HSE06-D3(BJ)//r2SCAN+rVV10 predicts that the reaction GeH4(g) → GeH3* + H* (dissociative adsorption) at two neighbouring rebonded atoms at a step's foot (bare Si and bare Si) on stepped Si(001)-(2×1) with rebonded SB steps, H-terminated except at the reaction site (periodic surface cell, 4.73 nm²) (remark: not checked against measurements) has an adsorption energy before reaction (negative if bound) of -0.27 eV and a reaction energy at the most stable site found, from separated reactants to product of -2.75 eV.
rev-vdW-DF2//r2SCAN+rVV10 predicts that the reaction O-MoCl4* + H2O → O-MoCl3(OH)* + HCl (co-reactant's ligand exchange; following O-H* + MoCl5 → O-MoCl4* + HCl; the grafted Mo is bonded to one O of the surface) on α-cristobalite SiO2(101) with 4.9 single Si-OH groups per nm² (periodic surface cell, 1.63 nm²) (remark: not checked against measurements) has an adsorption energy before reaction (negative if bound) of -0.98 eV, a ΔE_rxn from the separated reactants to the separated products of 0.20 eV, an energy of the separated products relative to the separated reactants, at the best site found of 0.03 eV, a reaction energy from separated reactants to adsorbed products, before desorption of -0.26 eV and an energy required to desorb the gaseous product of 0.46 eV.